First-principles data

crystal & space group & system & theory & remark & result \\
\hline
HfZrGa2 & C2 & - & r²SCAN & - & density 9.053 g/cm³; mean distance to the nearest neighbour 2.655 Å; lattice constant a 20.27 Å; lattice constant b 5.443 Å; lattice constant c 5.443 Å; β of the conventional cell 90.00 ° \\
In3VO7 & R3m & - & PBEsol+DMFT & - & largest lasting moment of a d shell in the paramagnet 0.000 μB; largest instantaneous moment of a d shell 1.473 μB \\
HgSn3TeSe3 & Amm2 & on the lattice of PbSn3TeSe3 & MS-PBEl & - & density of states within about 0.2 eV of the Fermi level 0.367 states/eV per atom \\
AuNiSn & P-62m, No. 189 & - & MS-PBEl & - & density of states within about 0.2 eV of the Fermi level 0.563 states/eV per atom \\
Fe3Pt2Pd5 & P4/mmm, No. 123 & - & GGA-PBEsol & - & energy of formation -0.06 eV per atom \\
BiCrF6 & R-3, No. 148 & - & HSE & - & largest spin moment on one atom 2.865 μB \\
NiCo6Ge & P-6m2, No. 187 & - & GGA-PBEsol & - & energy of formation -0.06 eV per atom \\
Sr3As2 & P-3m1, No. 164 & - & r²SCAN & doubtful: it relaxed to a cell whose proportions differ from the given one's by over 8%; without LO-TO splitting & top optical phonon 167 cm⁻¹ \\